We ran r²SCAN+rVV10 on triclinic C14H11F6N2OP in P-1, No. 2 and found that its electron band mass is 2.10 mₑ.
We ran r²SCAN+rVV10 on monoclinic CsKSiSeS2 in C2/m, No. 12 and found that its electron band mass is 1.10 mₑ.
We ran r2SCAN on Rb2CoH5 in P4/mmm and found that its electron band mass is 0.82 mₑ.
We ran r²SCAN+rVV10 on monoclinic C14H14AgClN4O6 in C2/c, No. 15 and found that its electron band mass is 2.40 mₑ.
When monoclinic NaLaScNbO6 in C2/m, No. 12 is calculated with r2SCAN, the electron band mass is 0.94 mₑ.
When orthorhombic LiH2SI in Pmma, No. 51 is calculated with r²SCAN+rVV10, the electron band mass is 0.50 mₑ.
We ran r²SCAN+U+rVV10 on rhombohedral RbK2VBr6 in R3, No. 146 and found that its electron band mass is 16.00 mₑ.
When cubic NbCoRuSn in F-43m, No. 216 is calculated with r2SCAN, the electron band mass is 0.38 mₑ.
We ran r²SCAN+U on triclinic FrMn2O4 in P-1, No. 2 and found that its electron band mass is 2.00 mₑ.
We ran r²SCAN+rVV10 on C12H8O4 in P-1 and found that its electron band mass is 2.60 mₑ.
We ran r²SCAN+U+rVV10 on tetragonal Fr2NiBr5 in I4mm, No. 107 and found that its electron band mass is 2.60 mₑ.
We ran r2SCAN on monoclinic Ca6P2NCl3 in C2/m, No. 12 and found that its electron band mass is 0.61 mₑ.
When tetragonal HgInGaSe4 in I-4, No. 82 is calculated with r²SCAN+rVV10, the electron band mass is 0.13 mₑ.
When Cs2Al2O3F2 in C2/m is calculated with r2SCAN, the electron band mass is 0.43 mₑ.
When tetragonal Sr3Te2S in I4/mmm, No. 139 is calculated with r²SCAN+rVV10, the electron band mass is 0.38 mₑ.
When trigonal CsLiPdF6 in P312, No. 149 is calculated with r2SCAN, the electron band mass is 14.00 mₑ.
We ran r²SCAN+rVV10 on K4CuP2S8 in P-1 and found that its electron band mass is 23.00 mₑ.
We ran r²SCAN+rVV10 on triclinic Cr(N2H5)2(SO4)2 in P-1, No. 2 and found that its electron band mass is 7.60 mₑ.
We ran r²SCAN+U on triclinic Na2LiMnCl6 in P1, No. 1 and found that its electron band mass is 11.00 mₑ.
When tetragonal Ag2MnF6 in P42/mnm, No. 136 is calculated with r²SCAN+U, the electron band mass is 1.50 mₑ.
We ran r²SCAN+rVV10 on monoclinic Mg4SiTe6 in Cc, No. 9 and found that its electron band mass is 0.28 mₑ.
We ran r²SCAN+rVV10 on KTl2USe4 in P2/m and found that its electron band mass is 7.90 mₑ.
We ran r²SCAN+U+rVV10 on monoclinic CsWCl6 in C2/c, No. 15 and found that its electron band mass is 5.00 mₑ.
When monoclinic K3Pr2HoTe6 in C2/m, No. 12 is calculated with r²SCAN+rVV10, the electron band mass is 0.49 mₑ.
We ran r²SCAN+rVV10 on monoclinic Ba3Ac2UAs6 in C2/m, No. 12 and found that its electron band mass is 29.00 mₑ.
We ran r²SCAN+rVV10 on monoclinic Cs2Rb3TlBr6 in C2/m, No. 12 and found that its electron band mass is 0.75 mₑ.
We ran r2SCAN on monoclinic BaAgScS3 in P21/m, No. 11 and found that its electron band mass is 0.59 mₑ.
When HP-(VO)2P2O7 is calculated with r²SCAN+U, the electron band mass is 2.90 mₑ.
We ran r²SCAN+rVV10 on C8H7FO3 in C2 and found that its electron band mass is 1.20 mₑ.
We ran r²SCAN+rVV10 on monoclinic Tl3LaTm2Se6 in C2/m, No. 12 and found that its electron band mass is 0.79 mₑ.
When TaS2BrCl in P-1 is calculated with r²SCAN+rVV10, the electron band mass is 1.80 mₑ.
We ran r²SCAN+rVV10 on Cs3NaIn2Br6 in C2/m and found that its electron band mass is 0.65 mₑ.